{"compound": "ordered Sn₀.₂₅Ge₀.₇₅", "space_group": "P-4m2", "system": "neutral tin-on-germanium antisite (next to 4 Ge), 32-atom cell, Ge-rich", "method": "rev-vdW-DF2", "remark": "doubtful: it includes the strain energy of another functional's geometry", "formation enthalpy [eV]": -0.03}
{"compound": "2H-SnS2", "space_group": "P-3m1", "system": "sheet, 1 layer", "method": "r²SCAN+rVV10", "valence band maximum below the vacuum level [eV]": 7.10, "measured": "SnS2 (P-3m1): ionisation energy 6.44 eV (single crystal, 300 K, slight surface contamination, possible band bending, XPS)"}
{"compound": "Li₄AgCl₅", "space_group": "I4/mmm", "system": "(100) surface, 7.5 Å film", "method": "DFT (PBE)", "surface energy per unit area [J/m²]": 0.18}
{"compound": "zinc-blende GaSb", "space_group": "F-43m", "system": "(110) surface, 4.4 Å film", "method": "TPSS", "remark": "doubtful: it includes the strain energy of another functional's geometry", "surface energy per unit area [J/m²]": 0.36}